DFT results

YFeB4 (space group Pbam); r2SCAN meta-GGA; energy of formation -0.59 eV/atom
La2Ta2O7Cl2 (space group P42/m); r2SCAN meta-GGA; energy of formation -3.25 eV/atom
HfN2Ra (space group Pbca); r2SCAN meta-GGA; energy of formation -1.42 eV/atom
Ca2NiSi3 (space group C2221); r2SCAN meta-GGA; energy of formation -0.55 eV/atom
AlBeLiSe4Zn (space group Pc); r²SCAN+rVV10; energy of formation -1.05 eV/atom
Pd2HgAl (space group P4/mmm); r2SCAN meta-GGA; energy of formation -0.61 eV/atom
Be2CdS5Zn2 (space group P21); r²SCAN+rVV10; energy of formation -1.02 eV/atom
AlCuSiTe4 (space group I-4); r²SCAN+rVV10; energy of formation -0.26 eV/atom
zinc oxide; r2SCAN meta-GGA; energy of formation -1.63 eV/atom; vs experimental value: formation enthalpy -350 kJ/mol (wurtzite, 300 K)
Sc7GeS5 (space group Cmcm); r²SCAN+rVV10; energy of formation -1.84 eV/atom
AlIMgTe2 (space group I-42d); r²SCAN+rVV10; energy of formation -0.81 eV/atom
CaF4Hg (space group P4/mmm); r²SCAN+rVV10; energy of formation -2.97 eV/atom